| compound | symmetry | method | result |
|---|---|---|---|
| Bi₄MgO₉ | P2/c | the study of doping limits (r2SCAN, against HSE06's band edges) | p-type doping limit above the VBM 1.58 eV |
| Cs2ZnTiS4 | Fddd | the study of doping limits (r2SCAN, against HSE06's band edges) | p-type doping limit above the VBM 0.13 eV; E_CBM − E_pin for n-type doping 0.06 eV |